{"formula": "VNbO4", "sg": "C2/c", "case": "(010) surface, 10.0 Å film", "xc": "r²SCAN", "remark": "doubtful: the cell isn't fully relaxed", "specific surface energy [J/m^2]": 0.32}
{"formula": "TiPt2Zn2", "sg": "C2/m", "case": "(001) surface, 8.8 Å film", "xc": "PET-OMat-S (machine-learned potential)", "specific surface energy [J/m^2]": 1.29}
{"formula": "anatase TiO₂", "case": "(101) face, slab thickness = 10.5 Å", "xc": "r2SCAN+D3(BJ)-ATM", "specific surface energy [J/m^2]": 0.80, "lab value": "TiO2 (anatase, I41/amd): mean surface energy = 0.74 J/m² (anhydrous surface)"}
{"formula": "Au3Ag", "sg": "I4/mmm", "case": "(100) surface, 6.1 Å film", "xc": "HSE06", "remark": "doubtful: it includes the strain energy of another functional's geometry", "specific surface energy [J/m^2]": 0.95}
{"formula": "Ga₄CoIrSc₂", "sg": "Amm2", "case": "(010) face, slab thickness = 10.2 Å", "xc": "HSE06", "remark": "doubtful: it includes the strain energy of another functional's geometry", "specific surface energy [J/m^2]": 1.75}
{"formula": "VTi₂Ge₆", "sg": "C222", "case": "(001) face, slab thickness = 20.0 Å", "xc": "PET-OMat-S (machine-learned potential)", "specific surface energy [J/m^2]": 1.22}
{"formula": "ZnHgTe₂", "sg": "Pmn2₁", "case": "(100) face, slab thickness = 6.6 Å", "xc": "LDA", "remark": "doubtful: it includes the strain energy of another functional's geometry", "specific surface energy [J/m^2]": 0.33}
{"formula": "LaYPd2In4", "sg": "Amm2", "case": "(010) surface, 6.8 Å film", "xc": "PBEsol", "specific surface energy [J/m^2]": 1.19}
{"formula": "Zr₂C", "sg": "R-3m", "case": "(11-20) face, slab thickness = 6.6 Å", "xc": "HSE06", "remark": "doubtful: it includes the strain energy of another functional's geometry", "specific surface energy [J/m^2]": 2.64}
{"formula": "Ti3Ru", "sg": "Fm-3m", "case": "(110) surface, 11.0 Å film", "xc": "PBEsol", "specific surface energy [J/m^2]": 2.10}
{"formula": "fluorite-type PtSn2", "sg": "Fm-3m", "case": "(311) surface, 7.8 Å film", "xc": "PBEsol", "specific surface energy [J/m^2]": 0.88}
{"formula": "MoPd8", "sg": "I4/mmm", "case": "(110) surface, 17.4 Å film", "xc": "PBEsol", "specific surface energy [J/m^2]": 1.76}
{"formula": "stannite SnFeCu₂S₄", "case": "(100) face, slab thickness = 8.1 Å", "xc": "LDA", "remark": "not the ground state", "specific surface energy [J/m^2]": 1.04}
{"formula": "Ag₃AsS₄", "sg": "Pmn2₁", "case": "(100) face, slab thickness = 3.9 Å", "xc": "HSE06", "specific surface energy [J/m^2]": 0.32}
{"formula": "AuTi₄AsN₂", "sg": "P-6m2", "case": "(11-20) face, slab thickness = 4.6 Å", "xc": "rev-vdW-DF2", "remark": "doubtful: it includes the strain energy of another functional's geometry", "specific surface energy [J/m^2]": 1.98}
{"formula": "GaCr₂C", "sg": "R-3m", "case": "(11-20) face, slab thickness = 8.5 Å", "xc": "HSE06", "remark": "doubtful: it includes the strain energy of another functional's geometry", "specific surface energy [J/m^2]": 1.68}